When the reaction [C6H13S]* + Ru(tmm)(CO)3 → [C6H13S]Ru(tmm)(CO)2* + CO (Ru(tmm)(CO)3 = tricarbonyl(trimethylenemethane)ruthenium) at a full inhibitor layer of hexanethiol (bound by HexSH → C6H13S* + ½ H2; 5.6 per nm²), less one molecule per cell, on bare TiN(100) (1.78 nm² cell) is calculated with rev-vdW-DF2//r²SCAN+rVV10 (remark: not checked against measurements; a higher saddle may lie on the way; an unconfirmed saddle; other bonds change too), the transition-state energy (relative to the separated reactants) is 2.79 eV.
We ran optB88-vdW//r²SCAN+rVV10 on the reaction O-H* + Hf(NMe2)4 → O-Hf(NMe2)3* + HNMe2 (Hf(NMe2)4 = tetrakis(dimethylamido)hafnium) at a full inhibitor layer of 3-hexyne (bound by hexyne + H* → C6H11*; 2.8 per nm²) on native copper oxide modeled as Cu$_{2}$O(100) with 5.6 bridging OH nm⁻² (1.43 nm² supercell) (remark: not checked against measurements) and found that its transition-state energy (relative to the separated reactants) is 1.18 eV, its activation barrier (from the adsorbed state) is 1.96 eV, its reaction energy (from the separated reactants to the adsorbed products) is 1.21 eV and its reaction energy (from the separated reactants to the separated products) is 0.49 eV.
When the reaction Si-C + HBr → Si-Br + H-C of one molecule with one Si-C bond in hydrogenated amorphous silicon carbonitride (SiCN:H) with 39% H (modelled as Si36N22C28H54) (at one 1.87 Å bond picked for a low product, with the attacked Si bonded to 1 H, 1 N and 2 C, and the leaving C to 4 Si at angles of 104°, 108° and 129° to the bond) is calculated with r²SCAN on r²SCAN+rVV10 geometries (remark: barely checked against measurements; the glass is a bond-switching model; probably about 0.2 eV too low, to judge by coupled cluster on molecules; the highest of 2 saddles), the transition-state energy (relative to the free gas and the empty glass) is 1.23 eV and the activation barrier (from the molecule's lowest state beside the bond) is 1.41 eV.
When the reaction Mo(CO)6 → Mo(CO)5* + CO* on clean Mo(110) (1.12 nm² supercell) is calculated with r²SCAN+rVV10 (remark: this method missed its lab check on barriers; a higher saddle may lie on the way), the transition-state energy (relative to the separated reactants) is -5.31 eV.
When the reaction MoO2Cl2 → MoOCl2* + O* at a full inhibitor layer of acetic acid (bound by AcOH → C2H3O2* + ½ H2; 7.4 per nm²) on clean W(110) (1.48 nm² supercell) is calculated with r²SCAN+rVV10 (remark: not checked against measurements; from a constrained structure, not a true saddle; the inhibitors move aside, over an unknown barrier; the top may be a constrained point on the way into the layer), the transition-state energy (relative to the separated reactants) is 1.42 eV and the shift of the transition-state energy by the inhibitor (inhibited less uninhibited surface, each at its best site) is 6.45 eV.
When the reaction S-S + HF → S-F + H-S of one molecule with one S-S bond in amorphous GeS2 (mean over 3 typical bonds) is calculated with r²SCAN on r²SCAN+rVV10 geometries (remark: barely checked against measurements; a learned potential made the glass; probably about 0.2 eV too low, to judge by coupled cluster on molecules; many such bonds gave no path; at some sites a higher saddle may lie on the way), the transition-state energy (relative to the free gas and the empty glass) is 2.36 eV and the activation barrier (from the molecule's lowest state beside the bond) is 2.60 eV.
When the reaction N-H* + Ru(EtCp)2 → N-Ru(EtCp)* + EtCpH (Ru(EtCp)2 = bis(ethylcyclopentadienyl)ruthenium) at a full inhibitor layer of methanesulfonic acid (bound by MeSO3H + NH2* → CH3SO3* + NH3; 3.4 per nm²) on amorphous Si$_{3}$N$_{4}$ with 4.3×10¹⁴ cm⁻² NH$_{2}$ and 4.3×10¹⁴ cm⁻² NH (1.16 nm² supercell) is calculated with optB88-vdW//r²SCAN+rVV10 (remark: not checked against measurements; a higher saddle may lie on the way; its edge-sharing tetrahedra may be unusually reactive; one patch of a glass that a learned potential made; the slab has a lower form), the transition-state energy (relative to the separated reactants) is 3.38 eV, the activation barrier (from the adsorbed state) is 4.37 eV and the shift of the transition-state energy by the inhibitor (inhibited less uninhibited surface, each at its best site) is 2.08 eV.
When the reaction [C4H11O3Si]* + Ru(tmm)(CO)3 → [C4H11O3Si]Ru(tmm)(CO)2* + CO (Ru(tmm)(CO)3 = tricarbonyl(trimethylenemethane)ruthenium) at a full inhibitor layer of butyltrihydroxysilane (bound by Si(nBu)(OH)3 → SiC4H11O3* + H*; 2.8 per nm²), less one molecule per cell, on methylated amorphous SiO$_{2}$ with 2.8 Si-CH$_{3}$/nm² and 1.4 OH/nm² (model of SiOCH) (1.45 nm² supercell) is calculated with rev-vdW-DF2//r²SCAN+rVV10 (remark: not checked against measurements; an unconfirmed saddle; one patch of a glass that a learned potential made; the slab may have a lower form), the transition-state energy (relative to the separated reactants) is 1.26 eV and the activation barrier (from the adsorbed state) is 1.94 eV.
When the reaction Si-CH3 + HF → Si-F + CH4 of one molecule with one Si-CH3 bond in amorphous carbon-doped silicon oxide (SiCOH) with a methyl/Si molar ratio of unity (represented by Si$_{22}$C$_{22}$O$_{33}$H$_{66}$) (minimum over the sampled bonds of this type) is calculated with r²SCAN+rVV10 (remark: barely checked against measurements; the glass is a bond-switching model; probably about 0.2 eV too low, to judge by coupled cluster on molecules), the transition-state energy (relative to the free gas and the empty glass) is 1.22 eV.
We ran r²SCAN+rVV10 on the reaction Si-O + H2O → Si-OH + H-O of one molecule with one Si-O bond in SiOₓ glass (x = 1.5, simulated as Si$_{44}$O$_{66}$) (for a single 1.65 Å bond selected for its low transition-state energy, attacked Si coordinated by 3 O and 1 Si, leaving O by 2 Si, Si–O–Si angle 121°) (remark: barely checked against measurements; the glass is a bond-switching model; probably about 0.2 eV too low, to judge by coupled cluster on molecules; the highest of 2 saddles) and found that its transition-state energy (relative to the free gas and the empty glass) is 0.59 eV and its activation barrier (from the molecule's lowest state beside the bond) is 1.14 eV.
We ran r²SCAN+rVV10 on the reaction O-H* + MoOCl4 → O-MoCl4(OH)* on 4H-SiC(0001) slab with every top-layer silicon atom terminated by one OH group (0.98 nm² supercell) (remark: this method missed its lab check on barriers; a lower path may exist; on the hexagonally stacked one of this polytype's two terraces) and found that its transition-state energy (relative to the separated reactants) is 0.77 eV.
When the reaction Zn-O + H2O → Zn-OH + H-O of one molecule with one Zn-O bond in glassy InGaZnO$_{4}$ (minimum over the sampled bonds of this type) is calculated with rev-vdW-DF2 on r²SCAN+rVV10 geometries (remark: barely checked against measurements; a learned potential made the glass; probably about 0.2 eV too low, to judge by coupled cluster on molecules; the search is unsure in glasses with a metal; the molecule may have easier ways to react; the attacked bond doesn't fully break), the transition-state energy (relative to the free gas and the empty glass) is 0.16 eV.